HISS predicts that cubic Dy-Li-Pb compound DyLi2Pb in #225 (remark: doubtful: the run may have ended in a false, metastable or unconverged electronic or spin state) has a D(E) averaged from about 0.2 eV below to about 0.2 eV above EF of 2.186 states/eV per atom, a spin polarization near the Fermi level of -86.54 % and a maximum site-projected spin moment of 4.599 Bohr magnetons.
HSE06 hybrid DFT gives DyPtPb in F-43m (remark: not the ground state) a D(E) averaged from about 0.2 eV below to about 0.2 eV above EF of 1.831 states/eV per atom, a spin polarization near the Fermi level of -74.11 % and a maximum site-projected spin moment of 5.179 Bohr magnetons.
GGA-PBEsol predicts that tetragonal dimagnesium germanide in #129 has a D(E) averaged from about 0.2 eV below to about 0.2 eV above EF of 0.288 states/eV per atom and a total-energy difference E − E_Fm-3m of 75.84 meV atom⁻¹.
MS1 predicts that Ti4WCu3 in P4/mmm has a D(E) averaged from about 0.2 eV below to about 0.2 eV above EF of 0.785 states/eV per atom, a spin polarization near the Fermi level of 3.07 % and a maximum site-projected spin moment of 0.768 Bohr magnetons.